* GeBiO2I (I4mm): AM05 m_e* 0.29 m_e